According to r²SCAN, Fe in I4/mmm (-1.6% uniaxial strain along [100]) has a magnetic moment of 0.0 μ_B/atom. Experimentally, Fe (bct, I4/mmm) has a saturation moment per atom of 2.2 μB (40 K, 0.8 nm film on MgO(001), Au capped, polarised neutron reflection).